Within PBE+D3, a free-standing 2D crystal of AsP (+0.75% biaxial strain in its plane) is found to have an electron affinity of 3.9 eV. Within PBE+D3, a free-standing 2D crystal of SnSSe (+6% biaxial strain in its plane) (remark: doubtful) is found to have an electron affinity of 5.4 eV. Within HSE06, a sheet of PbFI is found to have an electron affinity of 4.0 eV. A free-standing 2D crystal of HfNBr (+3% biaxial strain in its plane) was studied in revTPSS, where its electron affinity equals 4.5 eV. A free-standing 2D crystal of SnO was studied in WC, where its electron affinity equals 2.2 eV. A free-standing 2D crystal of ordered W0.5Mo0.5VO5 (-0.5% biaxial strain in its plane) was studied in PBE, where its electron affinity equals 5.5 eV. Within PBE, a free-standing 2D crystal of SnBi2Se4 (remark: doubtful) is found to have an electron affinity of 5.6 eV. Within HSE06@PBE, a free-standing 2D crystal of Sb2Te2Se (+2% biaxial strain in its plane) is found to have an electron affinity of 4.1 eV. Within LDA, a sheet of MoW3Se8 (+3% biaxial strain in its plane) is found to have an electron affinity of 4.2 eV. A free-standing 2D crystal of SnCdO2 was studied in HSE06@PBE (remark: doubtful), where its electron affinity equals 1.9 eV. A free-standing 2D crystal of GaAlO3 was studied in PBEsol (remark: doubtful), where its electron affinity equals 7.0 eV. A free-standing 2D crystal of GeSSe (on the lattice of SnSSe) was studied in MS2 (remark: doubtful), where its electron affinity equals 6.1 eV. Within PBE, a free-standing 2D crystal of ZrSSe is found to have an electron affinity of 5.1 eV. A sheet of ZrSe2 was studied in PBEsol, where its electron affinity equals 5.2 eV. Within rSCAN, a free-standing 2D crystal of GaTe is found to have an electron affinity of 3.8 eV. A free-standing 2D crystal of ordered HfS0.5Se1.5 was studied in MS2, where its electron affinity equals 5.1 eV.